Computed values

compound  system  functional  remark  quadrupole coupling C_Q of ¹⁷O [MHz]  field-gradient asymmetry η
a-InGaZnO4 (cooling rate 3 K/ps)  O atom (neighbours Ga at 1.83 Å (which has 4 O), In at 2.07 Å (5 O), Zn at 2.31 Å (5 O); 2.54 Å from the defect) at interstitial H (charge -1; as H on metal; nearest metals Zn at 1.6 Å, Zn at 1.8 Å, Ga at 2.8 Å, Ga at 3.0 Å and In at 3.1 Å)  LAK on r²SCAN geometries  such values missed their lab check; a learned potential made the glass; usually not the lowest form at this charge  -4.66  0.85